Relaxed structures from a DFT study of Ag on Hf's site in HfZrO4 (P21)

They can include metastable forms and reference structures, such as a clean host or a free molecule. Learned potentials proposed many of the starting structures, and made any amorphous part.

A periodic cell (AgHf15O64Zr16, charge -3), relaxed in r2SCAN with forces of up to 0.12 eV/Å left:
96
Lattice="-0.0046 0 10.5321 10.0993 0 5.2652 -0.0023 10.1551 5.266" pbc="T T T"
O 2.264 0.87 2.051
Zr 1.177 2.548 2.433
Zr 3.864 0.033 2.786
O 2.896 3.265 3.358
O 0.239 1.284 3.896
O 5.241 1.288 3.863
O 0.206 6.332 3.883
O 0.192 3.824 4.074
O 2.904 0.718 4.633
O 7.869 0.737 4.575
O 2.902 5.723 4.577
Hf 3.872 2.546 5.092
Hf 1.178 0.022 5.419
Hf 1.189 5.085 5.452
O 2.184 3.239 5.946
O 7.257 3.272 5.952
O 2.186 7.911 5.994
O 4.848 1.289 6.48
O 4.849 6.334 6.464
O 9.711 1.401 6.644
O 4.87 3.81 6.67
O 7.154 0.646 7.205
O 2.125 0.684 7.207
O 7.197 5.774 7.199
O 2.083 5.623 7.275
Zr 1.179 2.548 7.746
Zr 6.256 2.544 7.72
Zr 1.154 7.624 7.692
Zr 6.203 7.636 7.725
Zr 8.955 0.03 8.033
Zr 3.867 0.042 8.1
Zr 3.858 5.08 8.073
Zr 8.927 5.1 8.074
O 7.958 3.247 8.598
O 2.912 3.257 8.597
O 7.869 8.32 8.616
O 2.867 8.354 8.608
O 0.004 1.399 8.98
O 5.37 1.301 9.137
O 0.165 6.374 9.147
O 5.227 6.365 9.13
O 5.253 3.838 9.332
O 0.212 3.851 9.346
O 0.187 8.915 9.311
O 5.235 8.895 9.318
O 3.053 0.843 9.743
O 7.942 0.726 9.835
O 2.851 5.844 9.84
O 7.902 5.813 9.831
Hf 3.88 2.543 10.354
Hf 8.95 2.54 10.361
Hf 3.861 7.645 10.355
Hf 8.955 7.651 10.36
Hf 6.231 0.023 10.678
Hf 1.162 5.127 10.717
Hf 6.229 5.093 10.706
Hf 6.21 10.149 10.707
O 7.265 3.286 11.22
O 2.237 3.361 11.236
O 2.171 8.345 11.227
O 7.21 8.325 11.206
O 4.9 1.296 11.724
O 9.915 1.275 11.691
O 9.871 6.299 11.728
O 4.842 6.354 11.718
O 9.906 3.791 11.942
O 4.842 8.884 11.907
O 4.906 3.825 11.96
O 9.776 8.774 11.989
O 7.209 0.717 12.443
O 2.142 5.811 12.477
O 7.199 5.788 12.463
Zr 6.246 2.553 13.005
Zr 6.22 7.646 12.981
Zr 1.146 7.682 13.017
Zr 8.921 0.002 13.321
Zr 3.846 5.076 13.319
Zr 8.919 5.089 13.337
O 7.918 3.297 13.883
O 2.906 8.304 13.869
O 7.9 8.312 13.898
O 5.237 6.347 14.382
O 0.095 8.827 14.454
O 5.249 3.814 14.605
O 5.254 8.91 14.573
O 7.899 5.823 15.114
Hf 8.959 2.509 15.632
Hf 3.868 7.586 15.603
Hf 8.914 7.655 15.609
Ag 1.267 10.14 15.941
Hf 6.229 5.068 15.965
O 7.225 8.353 16.5
O 9.881 6.4 17.019
O 9.88 8.917 17.135
O 9.935 3.884 17.182
O 4.828 8.896 17.167

A periodic cell (AgHf15O64Zr16, charge -1), relaxed in r2SCAN with forces of up to 0.11 eV/Å left:
96
Lattice="-0.0046 0 10.5321 10.0993 0 5.2652 -0.0023 10.1551 5.266" pbc="T T T"
O 2.131 0.697 1.91
Zr 1.12 2.568 2.432
Zr 3.886 0.011 2.793
O 2.896 3.187 3.297
O 0.205 1.31 3.902
O 5.232 1.273 3.858
O 0.21 6.41 3.888
O 0.2 3.867 4.059
O 2.853 0.725 4.533
O 7.871 0.753 4.572
O 2.918 5.678 4.571
Hf 3.852 2.547 5.081
Hf 1.161 0.038 5.425
Hf 6.213 0.018 5.439
Hf 1.192 5.129 5.465
O 2.164 3.251 5.923
O 7.236 3.263 5.971
O 2.223 7.8 6.007
O 4.817 1.271 6.452
O 4.874 6.318 6.474
O 9.68 1.427 6.651
O 4.862 3.796 6.678
O 2.133 0.704 7.192
O 7.123 0.663 7.229
O 7.218 5.795 7.187
O 2.068 5.578 7.311
Zr 6.231 2.536 7.739
Zr 1.159 2.588 7.73
Zr 1.208 7.592 7.748
Zr 6.248 7.626 7.724
Zr 8.924 0.074 8.066
Zr 3.869 5.052 8.084
Zr 8.934 5.138 8.082
O 2.904 3.2 8.614
O 7.93 3.29 8.609
O 2.907 8.328 8.607
O 7.985 8.318 8.597
O 0.022 1.424 8.993
O 5.176 1.272 9.135
O 5.246 6.354 9.124
O 0.181 6.383 9.167
O 5.234 3.809 9.347
O 0.194 3.869 9.334
O 0.193 8.931 9.317
O 5.263 8.895 9.309
O 2.875 0.693 9.845
O 7.872 0.784 9.812
O 7.915 5.849 9.844
O 2.865 5.827 9.852
Hf 3.842 2.537 10.383
Hf 8.935 2.59 10.358
Hf 3.887 7.622 10.358
Hf 8.967 7.679 10.36
Hf 6.203 0.015 10.686
Hf 1.157 5.124 10.707
Hf 6.237 5.089 10.696
O 2.178 3.307 11.225
O 7.244 3.287 11.231
O 2.205 8.368 11.225
O 7.267 8.371 11.22
O 4.842 1.269 11.737
O 9.891 1.3 11.69
O 4.862 6.35 11.719
O 9.861 6.387 11.768
O 4.868 3.803 11.929
O 9.884 3.842 11.92
O 4.858 8.879 11.914
O 9.981 8.949 11.892
O 7.191 0.723 12.443
O 2.151 5.808 12.468
O 7.197 5.787 12.456
Zr 6.234 2.558 13.005
Zr 6.24 7.635 12.989
Zr 1.191 7.673 12.989
Zr 8.919 0.06 13.313
Zr 3.853 5.057 13.31
Zr 8.91 5.115 13.345
Zr 3.839 10.146 13.321
O 7.978 8.314 13.838
O 7.894 3.317 13.893
O 2.922 8.283 13.879
O 5.246 6.33 14.374
O 5.228 3.804 14.6
O 5.286 8.889 14.567
O 0.238 8.979 14.566
O 7.895 5.851 15.115
Hf 8.945 2.531 15.624
Hf 3.915 7.544 15.601
Hf 8.93 7.66 15.62
Hf 6.237 5.05 15.964
Ag 1.304 10.002 16.045
O 7.245 8.384 16.491
O 9.901 6.413 17.017
O 9.922 3.905 17.189
O 4.842 8.874 17.175
O 9.915 8.933 17.183

A periodic cell (AgHf15O64Zr16, charge -1, atomic moments summing to 1.9 μB), relaxed in r2SCAN with forces of up to 0.15 eV/Å left:
96
Lattice="-0.0046 0 10.5321 10.0993 0 5.2652 -0.0023 10.1551 5.266" pbc="T T T"
O 2.187 0.755 1.971
Zr 1.153 2.55 2.439
Zr 3.883 0.022 2.796
O 2.892 3.231 3.334
O 0.205 1.29 3.892
O 5.235 1.283 3.868
O 0.196 6.367 3.876
O 0.194 3.834 4.063
O 2.867 0.735 4.576
O 7.874 0.743 4.57
O 2.88 5.768 4.571
Hf 3.864 2.553 5.094
Hf 1.169 0.023 5.428
Hf 6.212 0.013 5.437
Hf 1.177 5.098 5.442
O 2.19 3.282 5.952
O 7.247 3.269 5.962
O 2.191 8.069 5.974
O 4.836 1.283 6.468
O 4.865 6.34 6.461
O 9.773 1.356 6.588
O 4.869 3.812 6.675
O 2.137 0.702 7.193
O 7.16 0.676 7.207
O 2.134 5.745 7.222
O 7.205 5.785 7.193
Zr 6.236 2.544 7.731
Zr 1.166 2.555 7.743
Zr 6.23 7.63 7.724
Zr 1.168 7.615 7.762
Zr 3.853 0.013 8.071
Zr 8.929 0.048 8.056
Zr 3.869 5.08 8.072
Zr 8.922 5.106 8.071
O 2.891 3.251 8.608
O 7.943 3.256 8.604
O 2.886 8.339 8.605
O 7.942 8.307 8.602
O 0.056 1.375 9.023
O 5.245 1.28 9.133
O 0.171 6.367 9.149
O 5.233 6.357 9.125
O 0.198 3.849 9.337
O 5.238 3.817 9.338
O 0.19 8.911 9.325
O 5.25 8.895 9.314
O 2.937 0.745 9.817
O 7.898 0.756 9.826
O 2.844 5.836 9.831
O 7.904 5.819 9.838
Hf 3.854 2.539 10.371
Hf 8.935 2.56 10.362
Hf 3.874 7.63 10.358
Hf 8.94 7.64 10.359
Hf 6.216 0.024 10.691
Hf 1.161 5.111 10.711
Hf 6.223 5.083 10.7
O 2.202 3.321 11.233
O 7.251 3.285 11.23
O 2.191 8.358 11.227
O 7.238 8.351 11.215
O 4.865 1.287 11.738
O 9.898 1.284 11.702
O 9.88 6.345 11.746
O 4.846 6.352 11.72
O 4.876 3.816 11.941
O 9.907 3.819 11.933
O 4.854 8.886 11.915
O 9.876 8.855 11.947
O 7.196 0.713 12.447
O 2.146 5.801 12.466
O 7.194 5.784 12.457
Zr 6.235 2.556 13.006
Zr 6.235 7.636 12.981
Zr 1.174 7.66 13.001
Zr 8.919 0.031 13.327
Zr 3.85 5.074 13.321
Zr 8.906 5.094 13.338
O 7.918 3.285 13.884
O 2.91 8.305 13.874
O 7.949 8.314 13.861
O 5.236 6.346 14.381
O 0.168 8.902 14.543
O 5.235 3.816 14.602
O 5.273 8.893 14.572
O 7.895 5.833 15.109
Hf 8.951 2.523 15.628
Hf 3.924 7.591 15.593
Hf 8.916 7.646 15.626
Hf 6.234 5.062 15.966
Ag 1.285 9.988 16.04
O 7.232 8.366 16.492
O 9.892 6.386 17.01
O 9.917 3.862 17.188
O 4.838 8.89 17.172
O 9.903 8.912 17.177

A periodic cell (AgHf15O64Zr16, charge +1), relaxed in r2SCAN with forces of up to 0.17 eV/Å left:
96
Lattice="-0.0046 0 10.5321 10.0993 0 5.2652 -0.0023 10.1551 5.266" pbc="T T T"
O 2.128 0.639 1.985
Zr 1.16 2.555 2.471
O 2.891 3.221 3.327
O 0.154 1.294 3.857
O 5.235 1.275 3.881
O 0.191 6.389 3.881
O 0.203 3.84 4.062
O 2.829 0.76 4.524
O 7.867 0.756 4.56
O 2.868 5.79 4.565
Hf 3.867 2.553 5.107
Hf 1.168 0.014 5.438
Hf 6.219 0.023 5.442
Hf 1.171 5.112 5.442
O 2.2 3.318 5.959
O 7.239 3.261 5.977
O 2.18 8.125 5.965
O 4.833 1.268 6.465
O 9.9 1.283 6.471
O 4.887 6.331 6.465
O 4.869 3.803 6.688
O 2.149 0.725 7.187
O 7.195 0.721 7.195
O 2.176 5.815 7.191
O 7.224 5.794 7.186
Zr 6.223 2.544 7.746
Zr 1.161 2.565 7.734
Zr 6.26 7.611 7.729
Zr 1.192 7.599 7.827
Zr 8.893 0.042 8.093
Zr 3.889 5.068 8.081
Zr 8.922 5.102 8.074
Zr 3.927 10.147 8.087
O 2.872 3.253 8.634
O 7.927 3.274 8.617
O 2.905 8.328 8.623
O 7.991 8.302 8.61
O 0.034 1.395 8.984
O 5.13 1.256 9.141
O 5.24 6.344 9.129
O 0.18 6.357 9.159
O 5.232 3.8 9.349
O 0.183 3.851 9.335
O 5.264 8.889 9.325
O 0.188 8.904 9.363
O 7.84 0.786 9.811
O 2.834 5.834 9.827
O 7.906 5.825 9.841
O 2.842 0.665 9.908
Hf 3.845 2.545 10.395
Hf 8.92 2.573 10.364
Hf 3.886 7.612 10.373
Hf 8.919 7.624 10.371
Hf 6.198 0.016 10.71
Hf 1.167 5.078 10.712
Hf 6.227 5.074 10.703
O 7.243 3.288 11.247
O 2.223 8.378 11.248
O 7.264 8.382 11.241
O 2.184 3.287 11.251
O 9.893 1.277 11.672
O 4.855 6.346 11.73
O 4.832 1.27 11.758
O 9.891 6.38 11.772
O 4.857 3.804 11.936
O 9.904 3.837 11.929
O 4.869 8.884 11.936
O 9.939 8.897 11.96
O 7.187 0.721 12.452
O 2.154 5.793 12.46
O 7.202 5.798 12.451
Zr 6.226 2.555 13.012
Zr 1.204 7.628 13.007
Zr 6.241 7.626 12.995
Zr 8.911 0.044 13.317
Zr 3.86 5.072 13.325
Zr 8.902 5.102 13.341
Zr 3.821 10.129 13.32
O 7.897 3.308 13.897
O 2.913 8.294 13.892
O 7.982 8.326 13.856
O 5.237 6.339 14.386
O 5.22 3.812 14.608
O 5.286 8.876 14.584
O 0.199 8.967 14.656
O 7.89 5.853 15.106
Hf 8.933 2.529 15.597
Hf 3.954 7.575 15.603
Hf 8.924 7.626 15.657
Hf 6.245 5.047 15.968
Ag 1.246 9.952 16.154
O 7.257 8.39 16.505
O 9.907 6.354 17.011
O 9.892 3.804 17.205
O 4.853 8.869 17.188
O 9.939 8.895 17.233

A periodic cell (AgHf15O64Zr16, charge -2, atomic moments summing to 1 μB), relaxed in r2SCAN with forces of up to 0.13 eV/Å left:
96
Lattice="-0.0046 0 10.5321 10.0993 0 5.2652 -0.0023 10.1551 5.266" pbc="T T T"
O 2.19 0.78 1.977
Zr 1.149 2.561 2.431
Zr 3.869 0.029 2.788
O 2.903 3.213 3.319
O 0.219 1.301 3.9
O 5.236 1.282 3.86
O 0.209 6.38 3.891
O 0.2 3.851 4.066
O 2.88 0.722 4.586
O 7.872 0.747 4.573
O 2.918 5.683 4.574
Hf 3.862 2.551 5.086
Hf 1.17 0.034 5.424
Hf 6.211 0.009 5.439
Hf 1.19 5.118 5.463
O 2.172 3.247 5.931
O 7.247 3.27 5.96
O 2.192 7.804 5.987
O 4.833 1.281 6.466
O 4.859 6.324 6.471
O 9.7 1.416 6.643
O 4.867 3.803 6.674
O 2.13 0.697 7.2
O 7.142 0.661 7.216
O 7.207 5.787 7.193
O 2.067 5.585 7.306
Zr 6.244 2.541 7.729
Zr 1.167 2.575 7.735
Zr 1.175 7.604 7.727
Zr 6.223 7.632 7.725
Zr 8.942 0.052 8.049
Zr 3.856 0.021 8.08
Zr 3.865 5.065 8.081
Zr 8.929 5.124 8.082
O 2.911 3.221 8.604
O 7.943 3.275 8.605
O 2.884 8.339 8.6
O 7.929 8.315 8.605
O 0.022 1.413 8.992
O 5.266 1.289 9.133
O 5.236 6.362 9.128
O 0.172 6.383 9.162
O 5.24 3.822 9.34
O 0.203 3.865 9.34
O 0.189 8.927 9.318
O 5.249 8.896 9.313
O 2.953 0.763 9.799
O 7.904 0.76 9.823
O 2.859 5.837 9.848
O 7.91 5.834 9.841
Hf 3.856 2.535 10.367
Hf 8.944 2.569 10.359
Hf 3.874 7.636 10.355
Hf 8.967 7.674 10.361
Hf 6.216 0.021 10.681
Hf 1.159 5.132 10.715
Hf 6.233 5.092 10.699
O 2.205 3.335 11.227
O 7.252 3.286 11.224
O 2.187 8.36 11.225
O 7.243 8.354 11.215
O 4.868 1.282 11.731
O 9.899 1.291 11.694
O 4.85 6.355 11.717
O 9.853 6.345 11.756
O 4.885 3.813 11.94
O 9.892 3.821 11.927
O 4.849 8.884 11.911
O 9.895 8.873 11.936
O 7.197 0.717 12.443
O 2.146 5.81 12.476
O 7.19 5.781 12.463
Zr 6.24 2.557 13.004
Zr 6.231 7.641 12.983
Zr 1.164 7.684 13.003
Zr 8.921 0.035 13.319
Zr 3.851 5.064 13.311
Zr 8.912 5.104 13.343
O 7.908 3.303 13.886
O 2.911 8.297 13.878
O 7.945 8.311 13.862
O 5.24 6.341 14.377
O 0.172 8.915 14.511
O 5.242 3.81 14.6
O 5.273 8.9 14.566
O 7.896 5.839 15.115
Hf 8.955 2.524 15.628
Hf 3.897 7.558 15.598
Hf 8.92 7.66 15.618
Hf 6.232 5.059 15.966
Ag 1.313 10.037 16.019
O 7.229 8.37 16.491
O 9.889 6.41 17.022
O 9.928 3.897 17.186
O 4.824 8.885 17.167
O 9.894 8.927 17.159

A periodic cell (AgHf15O64Zr16, atomic moments summing to 0.9 μB), relaxed in r2SCAN with forces of up to 0.15 eV/Å left:
96
Lattice="-0.0046 0 10.5321 10.0993 0 5.2652 -0.0023 10.1551 5.266" pbc="T T T"
O 2.131 0.661 1.925
Zr 1.126 2.554 2.451
Zr 3.903 0.005 2.814
O 2.888 3.203 3.316
O 0.191 1.293 3.9
O 5.234 1.272 3.872
O 0.204 6.393 3.888
O 0.196 3.847 4.065
O 2.842 0.736 4.535
O 7.873 0.749 4.574
O 2.89 5.744 4.575
Hf 3.854 2.548 5.095
Hf 1.163 0.028 5.441
Hf 6.217 0.016 5.446
Hf 1.178 5.107 5.453
O 2.184 3.284 5.956
O 7.241 3.262 5.982
O 2.193 7.973 5.985
O 4.822 1.27 6.46
O 4.88 6.329 6.47
O 9.744 1.37 6.611
O 4.867 3.799 6.689
O 2.141 0.712 7.197
O 7.139 0.678 7.227
O 2.132 5.74 7.237
O 7.218 5.796 7.194
Zr 6.228 2.535 7.747
Zr 1.159 2.568 7.746
Zr 6.253 7.622 7.732
Zr 1.175 7.602 7.812
Zr 8.911 0.065 8.073
Zr 3.882 5.065 8.083
Zr 8.926 5.118 8.081
O 2.886 3.235 8.628
O 7.93 3.278 8.616
O 2.898 8.328 8.611
O 7.989 8.312 8.604
O 0.043 1.392 9.022
O 5.158 1.264 9.14
O 5.242 6.348 9.127
O 0.177 6.365 9.17
O 0.19 3.856 9.342
O 0.188 8.916 9.343
O 5.259 8.89 9.318
O 5.232 3.806 9.352
O 7.864 0.783 9.817
O 2.849 5.829 9.839
O 7.911 5.836 9.846
O 2.865 0.676 9.864
Hf 3.846 2.543 10.39
Hf 8.928 2.577 10.368
Hf 3.884 7.614 10.365
Hf 8.945 7.647 10.366
Hf 6.205 0.018 10.7
Hf 1.161 5.101 10.717
Hf 6.233 5.079 10.705
O 2.182 3.29 11.242
O 7.245 3.286 11.245
O 2.214 8.372 11.24
O 7.269 8.371 11.23
O 4.837 1.27 11.749
O 9.89 1.289 11.701
O 4.857 6.345 11.726
O 9.879 6.379 11.771
O 4.862 3.801 11.939
O 9.901 3.836 11.936
O 4.865 8.875 11.925
O 9.971 8.92 11.919
O 7.191 0.721 12.453
O 2.154 5.803 12.467
O 7.196 5.786 12.459
Zr 6.231 2.557 13.017
Zr 6.252 7.629 12.991
Zr 1.195 7.651 12.996
Zr 8.918 0.054 13.328
Zr 3.851 5.06 13.323
Zr 8.903 5.101 13.348
Zr 3.84 10.14 13.314
O 7.984 8.315 13.846
O 7.899 3.304 13.902
O 2.918 8.294 13.893
O 5.244 6.333 14.381
O 5.222 3.807 14.611
O 5.29 8.883 14.574
O 0.233 8.956 14.599
O 7.891 5.847 15.116
Hf 8.944 2.525 15.633
Hf 3.962 7.56 15.587
Hf 8.92 7.643 15.641
Hf 6.242 5.043 15.974
Ag 1.287 9.968 16.075
O 7.246 8.385 16.501
O 9.903 6.389 17.017
O 9.918 3.869 17.202
O 4.842 8.875 17.178
O 9.923 8.914 17.209

A periodic cell (AgHf15O64Zr16, charge +1), relaxed in r2SCAN with forces of up to 0.16 eV/Å left:
96
Lattice="-0.0046 0 10.5321 10.0993 0 5.2652 -0.0023 10.1551 5.266" pbc="T T T"
O 2.106 0.647 1.933
Zr 1.133 2.558 2.459
Zr 3.905 0.001 2.809
O 2.883 3.221 3.317
O 0.17 1.296 3.895
O 5.227 1.276 3.871
O 0.187 6.393 3.869
O 0.192 3.847 4.054
O 2.82 0.754 4.513
O 7.876 0.751 4.566
O 2.862 5.794 4.555
Hf 3.857 2.557 5.089
Hf 1.149 0.029 5.436
Hf 6.21 0.022 5.433
Hf 1.163 5.116 5.433
O 2.195 3.321 5.961
O 7.234 3.263 5.974
O 2.166 8.131 5.961
O 4.816 1.272 6.452
O 4.877 6.34 6.455
O 9.786 1.336 6.571
O 4.864 3.806 6.678
O 2.136 0.725 7.182
O 7.145 0.691 7.209
O 2.17 5.84 7.176
O 7.214 5.8 7.181
Zr 6.218 2.542 7.739
Zr 1.159 2.572 7.736
Zr 6.249 7.625 7.717
Zr 1.16 7.624 7.808
Zr 8.889 0.064 8.082
Zr 3.882 5.077 8.067
Zr 8.915 5.111 8.063
O 2.87 3.254 8.623
O 7.925 3.274 8.608
O 2.891 8.331 8.604
O 7.987 8.316 8.591
O 5.128 1.262 9.135
O 0.094 1.359 9.062
O 5.235 6.35 9.114
O 0.176 6.358 9.146
O 0.179 3.844 9.324
O 5.228 3.808 9.338
O 0.177 8.915 9.337
O 5.251 8.893 9.306
O 7.844 0.789 9.811
O 2.835 5.826 9.814
O 7.901 5.829 9.836
O 2.865 0.657 9.876
Hf 3.846 2.558 10.386
Hf 8.916 2.581 10.361
Hf 3.876 7.615 10.353
Hf 8.91 7.628 10.355
Hf 6.191 0.018 10.7
Hf 1.16 5.084 10.703
Hf 6.22 5.079 10.697
O 2.172 3.277 11.238
O 7.237 3.289 11.24
O 2.208 8.381 11.229
O 7.246 8.368 11.216
O 4.824 1.276 11.748
O 9.876 1.297 11.714
O 4.848 6.348 11.718
O 9.881 6.391 11.761
O 4.851 3.806 11.927
O 9.906 3.847 11.922
O 4.857 8.881 11.911
O 9.925 8.923 11.911
O 2.15 5.796 12.445
O 7.189 5.79 12.449
O 7.176 0.71 12.452
Zr 6.222 2.555 13.006
Zr 1.194 7.635 12.978
Zr 6.239 7.631 12.98
Zr 8.91 0.057 13.325
Zr 3.852 5.074 13.314
Zr 8.893 5.101 13.332
Zr 3.829 10.134 13.294
O 7.98 8.316 13.832
O 7.911 3.281 13.884
O 2.904 8.299 13.878
O 5.232 6.343 14.378
O 5.221 3.815 14.598
O 5.277 8.883 14.564
O 0.21 8.952 14.601
O 7.89 5.838 15.101
Hf 8.928 2.535 15.62
Hf 3.95 7.58 15.583
Hf 8.912 7.633 15.636
Hf 6.235 5.053 15.965
Ag 1.251 9.964 16.074
O 7.238 8.381 16.483
O 9.902 6.373 16.996
O 9.9 3.842 17.192
O 4.836 8.877 17.168
O 9.919 8.91 17.206

A periodic cell (AgHf31O128Zr32, charge -3), relaxed in r2SCAN:
192
Lattice="10.1016 -10.1551 -0.0009 -10.1016 -10.1551 0.0009 -10.097 0 -10.5312" pbc="T T T"
Hf -13.959 -15.248 -10.361
Hf -8.921 -15.205 -10.359
Ag -18.921 -10.176 -10.378
Hf -3.869 -10.169 -10.357
Hf -13.975 -10.134 -10.381
Hf -8.919 -10.141 -10.364
Hf -13.968 -5.062 -10.357
Hf -8.904 -5.066 -10.346
O -2.883 -11.986 -9.851
O -7.905 -6.927 -9.856
O -7.857 -16.955 -9.819
O -12.952 -11.949 -9.833
O -7.903 -11.943 -9.838
O -12.935 -6.867 -9.841
O -2.836 -6.885 -9.83
O -7.908 -2.266 -9.805
O -5.246 -13.952 -9.343
O -10.29 -13.921 -9.33
O -15.295 -8.852 -9.342
O -10.283 -8.878 -9.335
O -5.253 -8.883 -9.337
O -10.321 -3.857 -9.334
O -5.235 -3.825 -9.328
O -15.355 -11.418 -9.156
O -5.199 -16.474 -9.103
O -10.253 -16.431 -9.144
O -0.311 -11.537 -9.06
O -10.283 -11.403 -9.139
O -5.253 -11.423 -9.127
O -0.39 -8.755 -9.135
O -10.282 -6.364 -9.134
O -5.219 -6.359 -9.127
O -12.985 -14.52 -8.608
O -7.931 -14.481 -8.604
O -2.896 -14.53 -8.597
O -7.942 -9.459 -8.603
O -2.954 -9.511 -8.572
O -12.979 -9.443 -8.616
O -7.829 -19.436 -8.471
O -8.006 -4.554 -8.52
Zr -8.921 -17.767 -8.091
Zr -13.978 -12.676 -8.077
Zr -8.913 -12.662 -8.067
Zr -3.859 -12.674 -8.07
Zr -13.964 -7.598 -8.069
Zr -8.902 -7.594 -8.074
Zr -3.839 -7.629 -8.07
Zr -8.938 -2.539 -8.1
Zr -1.14 -10.132 -7.751
Zr -11.271 -15.215 -7.736
Zr -6.237 -15.219 -7.727
Zr -16.336 -10.127 -7.739
Zr -11.281 -10.135 -7.745
Zr -6.221 -10.133 -7.732
Zr -11.273 -5.067 -7.744
Zr -6.229 -5.09 -7.732
O -12.256 -11.984 -7.2
O -7.207 -11.969 -7.183
O -2.194 -11.997 -7.153
O -7.172 -6.951 -7.197
O -12.242 -6.914 -7.2
O -2.152 -6.892 -7.19
O -7.219 -1.806 -7.188
O -7.218 -17.005 -7.143
O -4.87 -13.95 -6.667
O -9.914 -13.945 -6.667
O -14.956 -8.867 -6.666
O -9.914 -8.875 -6.698
O -4.863 -8.874 -6.659
O -9.925 -3.804 -6.661
O -4.866 -3.799 -6.677
O 0.234 -8.871 -6.604
O -9.912 -16.477 -6.456
O -4.838 -16.489 -6.458
O -14.935 -11.422 -6.47
O -9.9 -11.41 -6.491
O -4.856 -11.406 -6.468
O 0.189 -11.404 -6.454
O -9.893 -6.339 -6.468
O -4.844 -6.339 -6.462
O -7.252 -14.466 -5.951
O -2.194 -14.501 -5.965
O -12.301 -9.412 -5.975
O -7.238 -9.41 -5.965
O -2.193 -9.389 -5.972
O -7.242 -4.332 -5.959
O -2.198 -4.322 -5.965
O 2.898 -9.426 -5.893
Hf -6.228 -2.521 -5.458
Hf -6.224 -17.762 -5.436
Hf -11.272 -12.676 -5.445
Hf -6.22 -12.672 -5.428
Hf -1.17 -12.681 -5.447
Hf -11.264 -7.609 -5.444
Hf -6.213 -7.61 -5.428
Hf -1.155 -7.609 -5.439
Hf -8.923 -15.216 -5.084
Hf -3.868 -15.224 -5.095
Hf -13.981 -10.141 -5.097
Hf -8.921 -10.145 -5.11
Hf -3.862 -10.146 -5.099
Hf 1.182 -10.138 -5.098
Hf -8.926 -5.065 -5.098
Hf -3.872 -5.062 -5.101
O -2.836 -17.026 -4.57
O 2.201 -11.958 -4.568
O -7.902 -11.945 -4.564
O -2.834 -11.939 -4.555
O -7.893 -6.859 -4.587
O -2.833 -6.857 -4.575
O 2.207 -6.864 -4.555
O -2.852 -1.792 -4.574
O -5.243 -13.954 -4.069
O -0.196 -13.95 -4.067
O -10.28 -8.877 -4.133
O -5.231 -8.87 -4.061
O 4.86 -8.869 -4.059
O -5.25 -3.793 -4.08
O -0.199 -3.787 -4.057
O -0.193 -8.866 -4.046
O -5.215 -16.497 -3.864
O -0.179 -16.492 -3.861
O -10.304 -11.405 -3.928
O -5.214 -11.42 -3.886
O -0.174 -11.41 -3.86
O 4.864 -11.407 -3.873
O -5.225 -6.328 -3.867
O -0.174 -6.33 -3.856
O -2.896 -19.592 -3.355
O -7.95 -9.446 -3.358
O -2.867 -9.434 -3.358
O -7.949 -14.535 -3.327
O -2.885 -14.513 -3.347
O 2.155 -14.513 -3.348
O 2.145 -9.45 -3.323
O -2.895 -4.372 -3.34
Zr -3.851 -17.759 -2.79
Zr -3.871 -12.669 -2.802
Zr 1.184 -12.675 -2.804
Zr -8.941 -12.644 -2.78
Zr -8.92 -7.61 -2.796
Zr -3.85 -7.586 -2.806
Zr 1.185 -7.597 -2.792
Zr -3.877 -2.522 -2.802
Zr -6.234 -15.232 -2.477
Zr -1.182 -15.221 -2.455
Zr -11.273 -10.158 -2.476
Zr -1.174 -10.134 -2.467
Zr 3.868 -10.133 -2.473
Zr -6.234 -5.051 -2.471
Zr -1.174 -5.054 -2.451
Zr -6.227 -10.121 -2.433
O -2.186 -17.008 -1.906
O -7.183 -12.014 -1.929
O -2.149 -11.979 -1.928
O 2.89 -11.978 -1.931
O -2.134 -6.912 -1.926
O 2.918 -6.946 -1.947
O -7.212 -6.849 -1.938
O -2.228 -1.825 -1.905
O -10.089 -8.761 -1.56
O -4.851 -13.968 -1.413
O 0.175 -13.937 -1.405
O -4.728 -8.859 -1.413
O 0.198 -8.875 -1.398
O 5.233 -8.879 -1.408
O -4.869 -3.788 -1.406
O 0.209 -3.828 -1.385
O -9.992 -11.488 -1.348
O -4.849 -16.502 -1.198
O 0.209 -16.463 -1.191
O -4.828 -11.407 -1.223
O 0.204 -11.408 -1.202
O 5.221 -11.408 -1.204
O -4.845 -6.315 -1.206
O 0.212 -6.343 -1.193
O -7.057 -9.297 -0.809
O -2.199 -14.47 -0.691
O 2.848 -14.459 -0.711
O -2.157 -9.433 -0.685
O 2.86 -9.424 -0.696
O 7.875 -9.417 -0.688
O 2.913 -4.454 -0.694
O -2.195 -4.341 -0.702
Hf -1.134 -17.808 -0.161
Hf -6.222 -12.734 -0.193
Hf -1.175 -12.672 -0.174
Hf 3.876 -12.68 -0.171
Hf -6.223 -7.604 -0.188
Hf -1.159 -7.609 -0.165
Hf 3.887 -7.616 -0.178
Hf -1.137 -2.503 -0.166
